First-principles data

At the transition-state theory on optB88-vdW//r2SCAN+rVV10 (no better than guessing on published processes) level, the initial uptake of tetrakis(dimethylamido)hafnium after the inhibitor (dimethylamino)trimethylsilane (100 Pa; a layer with a one-molecule gap in each cell wherever it stays) on bare molybdenum(110) versus amorphous HfO₂, OH coverage 6.7 nm⁻² (10 Pa precursor partial pressure) (remark: r2SCAN+rVV10 missed its lab check on sticking probabilities; first steps on ideal surfaces, not a film's selectivity; one patch of a glass that a learned potential made; this approach missed its lab check on selectivity; uptake on HfO2 is rough; uptake on Mo(110) may be too high) shows a log10[uptake rate on Mo(110) / uptake rate on HfO₂] at 150 °C of 0.0 and a log10[uptake rate on Mo(110) / uptake rate on HfO₂] at 250 °C of 0.1.
At the r2SCAN level, a defect pair of substitutional Y on the Al site and an Al monovacancy (YAl–VAl) in 2H-aluminum nitride (most stable geometry for each charge state) (remark: not checked against measurements) shows a lowest eigenvalue of the elastic dipole tensor in charge state -3, with the Fermi level at the VBM (positive for lattice expansion) of -11.0 eV, a middle of the three eigenvalues of the elastic dipole P, charge state q = -3, Fermi level pinned at the VBM, P > 0 for expansion of 41.3 eV and a P_max(q = -3, EF = E_VBM), largest eigenvalue of the elastic dipole tensor (positive = expansion) of 43.0 eV.
According to ωB97M-V//PBE0-D3(BJ), the gas-phase reaction SiH2Cl2 + H2O → SiHCl2(OH) + H2 has an enthalpy of reaction at 298 K of -99.7 kJ/mol, a ΔG_rxn at 298 K and 1 bar of -93 kJ/mol, a ΔG_rxn at 500 K and 1 bar of -88 kJ/mol and a ΔG_rxn at 700 K and 1 bar of -86 kJ/mol.
At the B2GP-PLYP-D3(BJ)//ωB97X-D3(BJ) level, the unimolecular decomposition of SiFCl₃(g) to SiCl₃(g) and F(g) (remark: not checked against measurements) shows a bond strength (BDE, 0 K) of 6.53 eV.
According to r2SCAN with HSE06 band edges, substitutional Cr on the Ge site (CrGe) in zincblende Ge₀.₅Si₀.₅ (remark: this method missed its lab check) has a highest stable defect charge state of 0.00 e and a lowest charge state that is stable of -1 e.
At the rev-vdW-DF2//r2SCAN+rVV10 level, AlCl₃ on chlorinated r-TiO₂(110) with terminal and bridging Cl densities of 2.6 and 2.6 nm⁻² (undissociated, 0.87 molecules/nm²) (remark: not checked against measurements; depends on the slab's thickness; counts from the monomer, though the vapour can be largely dimers) shows a binding energy to the surface (negative if bound) of -1.52 eV.
According to HSE06, B on Si's site in α-quartz SiO2 in P3221 (net spin 2 μB at charge +1 and 1 μB at charge 0, in a metastable form at charge 0) (remark: the same atoms are lower as another defect; the carrier changes its orbital on the way; from an extrapolated curve; such barriers missed their lab check, and real ones can be far lower) has a hole capture barrier Eb (classical, CCD, initial charge state q = 0) of 0.10 eV and a Marcus barrier height for hole trapping at the defect with charge 0 of 0.11 eV.
According to r2SCAN+rVV10 + spin-orbit coupling, O adsorbed on free-standing single-layer BiOCl (remark: the same atoms are lower as another defect; a charge between them is left out, and may be lower; such values missed their lab check) has an ε(+2/0) − Ev of 0.61 eV, an Ec − ε(+2/0) of 2.24 eV and a (+2/0) transition level referenced to vacuum of -7.13 eV.
According to HSE06, substitutional Ge on the Al site (GeAl) in α-alumina (charge 0, spin 1/2, about C3 symmetry, nucleus: Al with 6 O at 1.85 to 1.97 Å, 3.59 Å from the atom with the most spin, mean of 3 alike) (remark: this charge is never the stable one; the isotropic part lacks core polarization) has a ²⁷Al Fermi contact coupling A_iso of 5.54 MHz and a b(²⁷Al) = (A∥ − A_iso)/2 of 0.56 MHz.
According to LAK with a full core hole on r2SCAN geometries, an O atom (neighbours In at 2.05 Å (which has 4 O), In at 2.12 Å (6 O), In at 2.20 Å (5 O); 2.12 Å from the defect) at an O vacancy (charge +2; the missing O was bonded to 4 In; nearest metals In at 2.2 Å, In at 2.5 Å, In at 2.9 Å, In at 3.0 Å and In at 3.6 Å) in amorphous In₂O₃ (a-In₂O₃) (broadened by 1 eV, energy scale aligned to the experimental peak of ZnO) (remark: not checked against measurements; a learned potential made the glass) has an O K-edge absorption cross section at the 1st of 3 peaks of 1.03 Mb, an absolute height of the 2nd of 3 peaks in the oxygen K-edge absorption spectrum of 0.67 Mb and an O K-edge absorption cross section at the 3rd of 3 peaks of 0.42 Mb.
At the r2SCAN on HSE06 geometries level, a defect pair of substitutional W on the In site and an In monovacancy (WIn–VIn) in IGZO in P2/m, no. 10 (Ga and Zn ordered in rows, charge +2, spin 1, on the In site with 6 O at a mean 2.19 Å and the In site with 6 O at a mean 2.19 Å, about C2 symmetry, nucleus: In with 6 O at 2.11 to 2.22 Å, 2.22 Å from the atom with the most spin, mean of 2 alike) (remark: the isotropic part lacks core polarization) shows an isotropic hyperfine coupling constant a_iso for ¹¹⁵In of -47.1 MHz and an anisotropic ¹¹⁵In hyperfine interaction constant b (A∥ = a + 2b) of -1.11 MHz.
At the harmonic transition-state theory on RPBE//rev-vdW-DF2 level, the reaction Br2* → 2 Br* on Al-terminated γ-TiAl(110) (remark: no saddle, as the path falls straight to the products; a reactant or product has no intact minimum) shows a base-10 logarithm of the per-site reverse rate constant in s⁻¹ at 300 °C and unit coverages of 4.4.
According to r2SCAN, a Ga atom (bonded to 4 O at 1.84 to 1.89 Å) (the higher in coupling of 2 such) in amorphous In-Ga oxide (In:Ga = 1:5) (defect-free, quenched sample 1) (remark: such values missed their lab check; a learned potential made the glass) has a ⁷¹Ga quadrupolar coupling constant C_Q of 10.0 MHz and an electric field gradient asymmetry parameter of 0.59.
According to ωB97M(2)//PBE0-D3(BJ), the gas-phase reaction Si(OMe)3(dmp) → Si(OMe)3 + dmp (dmp: 3-dimethylaminopropyl) (remark: not checked against measurements) has a bond dissociation energy at 298 K (as an enthalpy) of 400.4 kJ/mol.
At the ωB97M-V/C-PCM//B3LYP-D4 level, the aqueous cleavage of the Si-O bond of Si(OSi(OH)3)2F-OSi(OH)3 (a cluster model of SiO2) by water (+3 explicit H2O, pure H2O, associative) (remark: this method missed its lab check) shows a ΔG‡ at 25 °C (maximum rise in G from the reactants or any prior minimum) of 64.5 kJ/mol and a decadic logarithm of the Eyring–Polanyi rate per bond in s⁻¹ at 25 °C in neat water of 1.5.
At the ωB97M-V/SMD//B3LYP-D4 with 12 explicit outer waters level, [CeF₄(OH)(H₂O)]²⁻(aq) (octahedral coordination, spin doublet) shows a Σq_IAO(outer H2O) of -0.64 e.
At the PBEsol + non-self-consistent spin-orbit coupling on rescaled r2SCAN geometries level, a freestanding 0.94-nm-thick (101̄0)-oriented thin film of ruthenium in P6₃/mmc, no. 194 (thickness 8 atomic layers, two Ru-terminated surfaces, each cut 0.78 Å above the underlying layer, T = 300 K, I ∥ [12̄10]) (remark: not checked against measurements; functionals differ widely on its moments) shows a width-normalized ballistic conductance at ΔEF = -0.2 eV of 15.8 G₀/nm, a width-normalized ballistic conductance at ΔEF = -0.1 eV of 15.6 G₀/nm, a width-normalized ballistic conductance at ΔEF = +0.1 eV of 18.0 G₀/nm and a width-normalized ballistic conductance at ΔEF = +0.2 eV of 18.7 G₀/nm.
According to ωB97M-V//ωB97X-D3(BJ), the gas-phase dissociation ZrF3(NMe2)⁻ → ZrF3⁻ + NMe2 (remark: not checked against measurements) has an energy of dissociation at 0 K of 3.07 eV.
According to PBE0-D3(BJ)//ωB97X-D3(BJ), dissociative electron attachment to gas-phase RuI(CO)₄ producing RuI(CO)₃⁻ and CO (remark: not checked against measurements) has a 0 K thermochemical threshold energy of -1.58 eV.
At the rev-vdW-DF2 level, SiICH₂CHCH₂* -> SiCH₂CHCH₂* + I* on IrSi(011) with Si termination, in the b < a < c setting (remark: this method missed its lab check) shows an activation energy (Ea) relative to the adsorbed reactant state of 0.49 eV.
At the DD-RSH-CAM level, interstitial P in zinc-blende CdS in F-43m (remark: a lower state may be missing; this method missed its lab check) shows an ε(+1/0) − Ev of 1.82 eV and an Ec − ε(+1/0) of 0.86 eV.
At the optB86b-vdW on r2SCAN geometries level, vacancy-assisted Li migration in tantalum carbide in Fm3̄m, no. 225 (substitutional on the Ta site, paired with V_Ta) (remark: the same calculation in r2SCAN missed its lab check; the lowest pair isn't fully relaxed; may not be converged with the cell's size) shows a diffusion activation energy at constant vacancy concentration of 4.94 eV.
According to PBEsol, a 2-atom W cluster on θ-TaN(0001), with a full layer of NH in the places of the next N (unreacted with the surface) (remark: the same calculation in r2SCAN+rVV10 missed its lab check; rests on an intact structure that is metastable against reacting with the surface; an idealized termination) has an energy of the heaped or upright form less the flat-lying form of 0.88 eV.
At the PBEsol + defect scattering theory level, an interstitial B atom (Bᵢ) in cobalt disilicide in Fm3̄m, no. 225 (remark: not checked against measurements) shows a specific residual resistivity (dilute limit) of 8.15 μΩ cm per at.%.
At the r2SCAN+rVV10 level, the reaction Si-O + H2O → Si-OH + H-O of one molecule with one Si-O bond in SiOₓ (amorphous, x = 1.75, cell formula Si₄₀O₇₀) (one 1.62 Å bond taken as typical, in a 125° Si–O–Si linkage with 4 O on the attacked Si and 2 Si on the leaving-group O, once the product has formed) (remark: the glass is a bond-switching model) shows a distance between the attacked Si and the leaving O of 3.13 Å, a distance between the attacked Si and the O of the molecule of 1.61 Å, a separation of the migrating hydrogen from the molecule-derived oxygen of 2.81 Å and a leaving O–transferred H separation of 0.97 Å.
According to r2SCAN ΔSCF, a vacancy of Si next to interstitial H in β-Si3N4 in P63/m (charge -3, atom: N with 1 H at 1.03 Å and 2 Si at 1.68 Å, 1.0 Å from the defect) (remark: such values missed their lab check) has a N 1s XPS chemical shift vs. the equivalent site in the defect-free crystal of -1.76 eV, a ΔEB(N 1s) relative to the perfect-crystal N site average of -2.07 eV, a N 1s BE shift due to initial-state effects, relative to the same lattice site in the pristine bulk of -2.00 eV and a final-state term of the N 1s CLS (referenced to the equivalent site in the defect-free bulk) of 0.24 eV.
At the harmonic transition-state theory on optB88-vdW//rev-vdW-DF2 level, the reaction SiCl3F* → SiCl3* + F* on Si-terminated hexagonal MoSi2(10-11) (remark: the same calculation in rev-vdW-DF2 missed its lab check on barriers) shows a log10 k_fwd (s⁻¹) at 200 °C of 1.0, a log10 k_fwd (s⁻¹) at 300 °C of 3.0, a log10 k_fwd (s⁻¹) at 400 °C of 4.4, a base-10 logarithm of the per-site reverse rate constant in s⁻¹ at 300 °C and unit coverages of 1.1 and a log10 of the reactive sticking probability at 300 °C of -8.9.
At the PBEsol on r2SCAN+rVV10 geometries level, a Pca2_1 Hf₀.₅Zr₀.₅O₂ (111) slab in vacuum (5 cation layers) (P ∥ c, alternating Hf/Zr planes, 1 H₂O(ads)/45 Å² on each face) (remark: not checked against measurements; sensitive to the arrangement of H) shows an E_vac at the face with positive polarisation charge referenced to E_vac at the face with negative polarisation charge of -1.60 eV.
At the rev-vdW-DF2 level, H–I bond scission of HI* to H* + I* over the Al termination of Al₃Ti(110) (remark: the saddle has no imaginary mode on a rigid slab) shows a breaking I-H bond distance at the TS of 1.74 Å, a net adsorbate charge at the transition state from Bader analysis of -0.22 e and an E_ZPE(TS) − E_ZPE(IS) of -0.04 eV.
At the LAK on r2SCAN geometries level, an O atom (neighbours Ga at 1.85 Å (which has 4 O), Ga at 1.86 Å (4 O), Ga at 1.91 Å (3 O); 2.91 Å from the defect) at an O vacancy holding one H (charge 0; as H on metal; the missing O was bonded to 3 Ga; nearest metals Ga at 1.8 Å, Ga at 2.0 Å, Ga at 2.2 Å, Ga at 3.2 Å and Ga at 3.3 Å) in amorphous Ga2O3 (remark: not checked against measurements; a learned potential made the glass; this form is never the stable one in HSE06) shows a Fermi contact coupling A_iso of ¹⁷O of -95.0 MHz, a principal ¹⁷O hyperfine coupling constant of smallest magnitude of -87.0 MHz, a principal ¹⁷O hyperfine coupling constant of intermediate magnitude of -88.0 MHz and a principal ¹⁷O HFCC (largest in magnitude) of -111 MHz.
At the scalar-relativistic ωB97M-V level, an isolated pair of neutral Ne and Zr atoms (lowest electronic state found, spin-unrestricted) (remark: unlike r2SCAN's) shows a N↑ − N↓ at 0.8 Å separation of 0.00, a N↑ − N↓ at 1.1 Å separation of 2, a N↑ − N↓ at 1.2 Å separation of 2, a N↑ − N↓ at 1.3 Å separation of 2, a N↑ − N↓ at 1.4 Å separation of 2 and a N↑ − N↓ at 1.5 Å separation of 2.
At the r2SCAN on PBEsol geometries level, interstitial boron at an edge dislocation with Burgers vector along ⟨100⟩ in molybdenum in Im3̄m, no. 229 (slip vector ⟨100⟩ on (011), line sense along ⟨011⟩, one defect per 8.9 Å of dislocation length) (remark: this method missed its lab check in other metals) shows a binding energy to the dislocation (positive = attractive) of 3.43 eV.